crystal & space group & system & theory & remark & result \\
\hline
gas-phase dissociative electron attachment e⁻ + AlMe2(SiCl3) → AlMe2⁻ + SiCl3 & - & - & ωB97M-V//ωB97X-D3(BJ) & not checked against measurements & minimum energy thermochemically required for the reaction at 0 K 2.35 eV \\
transfer of one H atom from adsorbed cyclo[CCCHCHCH] to the surface, giving cyclo[CCCCHCH]*, on the aluminum-terminated (100) facet of RuAl & - & - & optB88-vdW//rev-vdW-DF2 & the same calculation in rev-vdW-DF2 missed its lab check & activation energy (E_a) relative to the adsorbed reactant state 2.37 eV \\
a-SiO₂ (4.1 OH/nm²) & - & reaction O-[C3H9Si]* + AlEt3 → O-AlEt2* + [C3H9Si]Et (AlEt3 = triethylaluminium) at a full inhibitor layer of (dimethylamino)trimethylsilane (bound by SiMe3(NMe2) + H* → SiC3H9* + C2H7N; 2.8 per nm²), less one molecule per cell,, 1.45 nm² supercell & rev-vdW-DF2//r2SCAN+rVV10 & not checked against measurements; one patch of a glass that a learned potential made; the slab has a lower form & transition-state energy referenced to the reactants at infinite separation 1.45 eV; activation barrier from the adsorbed state 2.34 eV; energy change of reaction from isolated reactants to adsorbed products -1.22 eV; overall reaction energy, separated reactants to separated products -0.98 eV \\
the aqueous cleavage of the Ge-Si bond of GeHF2-SiH3 (a cluster model of SiGe) by OH⁻ & - & 3 further explicit waters, etchant at 1 mol/L, associative path & ωB97M-V/C-PCM//B3LYP-D4 & this method missed its lab check; the change with temperature is unreliable; rough, as its top isn't a saddle; ωB97M-V's barriers for Ge and SiGe are far above those from measured etch rates & base-10 logarithm of the per-bond Eyring rate in s⁻¹ at 80 °C and an etchant concentration of 1 mol L⁻¹ -5.6 \\
3C-SiC & F-43m, No. 216 & Gd atom occupying a Si lattice site, Δμ_i = 0 for all elements, relative to the elemental phases & rev-vdW-DF2 with HSE06 band edges & not converged with the cell's size; the guest's 4f shell is frozen; not checked against measurements & formation energy (E_F = E_g/2) 4.93 eV; most stable charge state with the Fermi level at midgap -1 e \\
dissociation of SiH₃OC(CH₃)(CHC(CH₃)(O))* into acac* and SiH₃* on Si-terminated RhSi(011) (MnP structure, b < a < c setting) & - & acac: acetylacetonate & r2SCAN+rVV10//rev-vdW-DF2 & the same calculation in rev-vdW-DF2 missed its lab check; DFT didn't follow the whole path & transition-state energy referenced to the vapour-phase reactant -1.28 eV \\
model 2 of the SiO₂/Si(001) interface & - & Si atom (bonded to 2 O at 1.65 to 1.67 Å and 2 Si at 2.33 to 2.45 Å; 4.3 Å from the defect's centre; 0.4 Å into the amorphous SiO2 from the interface) at interstitial H (charge -1; 3.1 Å into the Si from the interface) in a stack & PBEsol ΔSCF on HSE06 geometries & atoms' shifts narrowly missed their lab check; one small model of the interface; the frozen core made Si's shifts 12% too large in test molecules & Si 2p chemical shift relative to the same atom in the absence of the defect -0.36 eV; initial-state contribution to the Si 2p core-level shift relative to the same atom without the defect -0.37 eV; final-state contribution to the Si 2p core-level shift relative to the same atom without the defect 0.01 eV \\
monoclinic HfO2 & P21/c & Tc on Hf's site, net spin 1 μB at charge -2 and 0 μB at charge -3 & DFT (r2SCAN) & one charge is never the lowest (negative U); a lower electronic state was found; the host also self-traps holes; such energies were too low in their lab check & vertical emission energy for recombination of a valence band hole with the defect in charge state -3 3.11 eV \\
RhAl & Pm-3m, No. 221 & randomly distributed Rh_Al substitutional defects, 11.8 defects per 100 lattice sites, i.e. 24% of the Al sublattice & DFT (PBEsol) & a cell changed shape, which a film might not allow & rms displacement u_rms of atoms from their lattice sites 0.16 Å; largest principal strain against the perfect crystal at equal volume (in any cell, uncertain by up to 2 points) 3.5 % \\
the reaction SiBr2I2* → SiBr2I* + I* on Si-terminated Mo3Si(110) & - & - & harmonic transition-state theory on optB88-vdW//rev-vdW-DF2 & the same calculation in rev-vdW-DF2 missed its lab check on barriers; the barrier may be too low, as DFT didn't follow the whole path; the saddle is mainly another motion than the bond's breaking & log10 k_fwd (s⁻¹) at 200 °C 9.2; log10 k_fwd (s⁻¹) at 300 °C 9.8; log10 k_fwd (s⁻¹) at 400 °C 10.2; common logarithm of the rate constant of the back reaction in s⁻¹ per site, at 300 °C and unit coverages 5.2; log10 of the reaction probability per gas-surface collision at 300 °C 0.0 \\
the reaction cyclo[CH(SiH3)CHCHCHCH]* → (Cp)* + SiH3* on Si-terminated TiSi(210) (axes b < c < a) & - & - & rev-vdW-DF2 & - & length of the breaking Si-C bond in the transition state 2.96 Å; magnitude of the TS imaginary frequency with the slab atoms held fixed 34 1/cm; q_ads(TS), net Bader charge -0.74 e; ZPE correction to the forward barrier -0.06 eV \\
InGaZnO₄ & P2/m, No. 10 & O monovacancy, cations ordered, energetically most favourable configuration at each charge & hybrid DFT (HSE06) & its two charges lie on unlike sites or axes; not checked against measurements & (+2/0) charge transition level above the VBM at -1.5% hydrostatic volume change 2.463 eV; (+2/0) charge transition level above the VBM at +1.5% hydrostatic volume change 2.682 eV; (+2/0) charge transition level above the VBM at -2% biaxial strain in the (001) plane 2.567 eV; (+2/0) charge transition level above the VBM at +2% biaxial strain in the (001) plane 2.587 eV; (+2/0) charge transition level above the VBM at -1% strain under uniaxial stress along [100] 2.550 eV; (+2/0) charge transition level above the VBM at +1% strain under uniaxial stress along [100] 2.587 eV \\
homogeneous gas reaction in which ZrF₄ and Si₂H₆ swap ligands to yield ZrHF₃ and SiH₃SiH₂F & - & - & transition-state theory with Eckart tunneling on CCSD(T)//ωB97X-D3(BJ) & not checked against measurements; its basis overbinds saddles with such heavy atoms, so the barrier is probably too low & log10 of the high-pressure-limit rate constant (cm³ molecule⁻¹ s⁻¹) at 100 °C -27.4; log10 of the high-pressure-limit rate constant (cm³ molecule⁻¹ s⁻¹) at 200 °C -24.6; log10 of the high-pressure-limit rate constant (cm³ molecule⁻¹ s⁻¹) at 300 °C -22.7; log10 of the high-pressure-limit rate constant (cm³ molecule⁻¹ s⁻¹) at 400 °C -21.4 \\
atomic O adsorbed on hydroxylated tetragonal SrTiO3(001), SrO-ended, with 3.3 OH that bridge two Sr and 3.3 lattice OH per nm² & - & θ = 0.83 nm⁻² & rev-vdW-DF2//r2SCAN+rVV10 & not checked against measurements; the real surface's reconstruction is left out; the surface is metastable, as it has a lower form; a bond of the surface opens & E_ads (negative for stable adsorption) -2.95 eV; E_ad referenced to 0.5 O₂ 0.13 eV \\
bare (0001) surface of α-Al₂O₃ & - & surface Al atom (bonded to 5 O; 0.6 Å below the adsorbate-free surface's top heavy atom) beside reacted ZnEt2 (split into C2H5Zn (on O) and C2H5 (on Al)), θ = 0.73 nm⁻² & r2SCAN on r2SCAN+rVV10 geometries & other products may be lower & ground-state partial charge on Al from Bader analysis 2.48 e; atoms-in-molecules (AIM) charge on Al with the core vacancy present and its charge counted 2.90 e \\
N on O's site in amorphous In-Ga-Zn oxide (In:Ga:Zn = 1:2:1) & - & at an O site originally bonded to Ga at 1.84 Å, Zn at 1.92 Å, In at 2.10 Å & hybrid DFT (HSE06) & a learned potential made the glass; not checked against measurements, and a related check on crystals missed; one site in one model; includes a lasting rearrangement of the glass & trap level E_t − E_v (1+/1-) 1.72 eV \\
the gas-phase dissociative ionization e⁻ + GaCl2(OH) → GaCl(OH) + Cl⁺ + 2 e⁻ & - & - & CCSD(T)//ωB97X-D3(BJ) & not checked against measurements & minimum energy thermochemically required for the reaction at 0 K 17.14 eV \\
freestanding (011)-oriented ZrO₂ thin film 8 cation layers thick, cut from the ferroelectric orthorhombic Pca2_1 phase & - & polar c axis, coverage of 1 HCl per 38 Å² on each face & r2SCAN+rVV10 & not checked against measurements; it may have no barrier to the lower form; only metastable & layer-averaged cation Bader charge (cation layer 7, numbered from the positive face of the polarisation) 2.67 e; layer-averaged cation Bader charge (cation layer 8, numbered from the positive face of the polarisation) 2.64 e \\
substitutional magnesium on an copper site in a-Cu₅₀Ta₅₀ & - & mean value over the sites sampled & PBEsol on r2SCAN geometries & not checked against measurements; a learned potential made the glass; only 2 sites gave a value; sites were chosen for an easy hop of the host's atom & E_b(solute–V_Cu), neighbouring pair, positive for attraction 0.25 eV \\
regular Si-O bond near the interface of SiO2 on the polar faces of 4H-SiC & - & 1.7 Å into the amorphous SiO2 from interface 1, the Si face, (0001), of 4H-SiC against SiO2, total charge 0, reaction: Si-O + H2 → Si-H + H-O & DFT (r2SCAN) & one path at one site in one model; only H's modes are counted; not checked against measurements & ZPE correction to the forward barrier (H) 0.017 eV; ΔE_ZPE‡ (forward, D) 0.012 eV; zero-point energy correction to the reverse barrier for hydrogen -0.122 eV; ΔZPE‡_rev (D) -0.086 eV; zero-point energy of the products minus that of the reactants, with hydrogen 0.139 eV; ZPE correction to the reaction energy (D) 0.098 eV \\
amorphous gallium-zinc oxide (1:5 Ga:Zn) & - & Zn atom (with a share of the trapped electrons; neighbours O at 2.07, 2.17 and 2.21 Å; H at 1.74 Å; nearest metal Zn at 2.43 Å; 1.69 Å from the defect) at an O vacancy holding one H (charge -1; as H on metal; the missing O was bonded to 4 Zn; nearest metals Zn at 1.7 Å, Zn at 2.1 Å, Zn at 2.2 Å, Zn at 2.7 Å and Ga at 3.1 Å) & LAK on r2SCAN geometries & such values missed their lab check; a learned potential made the glass; it may ionize in a larger cell; metals trap two of the electrons, and in HSE06 such forms are almost never as stable as charge +1 & electric quadrupole interaction constant C_Q(⁶⁷Zn) -13.5 MHz; asymmetry parameter η of the electric field gradient tensor 0.71 \\
a-InGaZnO (In:Ga:Zn = 3:1:1) & - & In atom (neighbours O at 2.08, 2.09, 2.24 and 2.37 Å; nearest metal Ga at 3.11 Å; 1.89 Å from the defect) with the most spin in its sphere at an O vacancy (charge +1; the missing O was bonded to 3 In and 1 Ga; nearest metals In at 1.9 Å, Ga at 2.0 Å, In at 2.7 Å, In at 2.7 Å and In at 3.6 Å) & DFT (r2SCAN) & a learned potential made the glass; this form is never the stable one in HSE06 & s-orbital spin population in the atom's PAW sphere 0.076 electrons; l = 1 projected spin population in the atom's PAW augmentation sphere 0.066 electrons; on-site d spin population (PAW sphere) 0.007 electrons \\
Gd-doped m-Hf₀.₅Zr₀.₅O₂ (P21/c), 6.25 cat% Gd, with 1.56% compensating O vacancies & - & cell and ions relaxed to zero stress, single Hf₁₅Zr₁₅Gd₂O₆₃ SQS cell & DFT (r2SCAN) & - & one third of the trace of the static dielectric tensor at fixed strain 18.7; ε_min^S (static, smallest principal value) 15.9; median principal value of the static relative permittivity tensor, constant strain 19.3; largest eigenvalue of the static dielectric tensor at fixed strain 20.9 \\
AlB2-type MgB₂ & P6/mmm, No. 191 & crystal structure from r2SCAN & hybrid DFT (HSE06) & - & areal ballistic conductance for transport normal to the (0001) plane 0.705 ×10¹⁵ S/m²; areal ballistic conductance for transport normal to the (10-10) plane 0.783 ×10¹⁵ S/m²; areal ballistic conductance for transport normal to the (11-20) plane 0.781 ×10¹⁵ S/m²; areal ballistic conductance for transport normal to the (10-11) plane 0.766 ×10¹⁵ S/m² \\